Calculated properties

rhombohedral Sn₃GeO₆ (R3, #146) was studied in MACE-MPA-0 (machine-learned potential) (remark: doubtful: it includes the strain energy of another functional's geometry), where its energy of mixing from Sn2O3 and Ge2O3 in the R-3 structure equals 46.40 meV/atom.
Within HSE06, rhombohedral SnGeO₃ (R-3, #148) (remark: doubtful: it includes the strain energy of another functional's geometry) is found to have an energy of mixing from Sn2O3 and Ge2O3 in the R-3 structure of 96.08 meV/atom.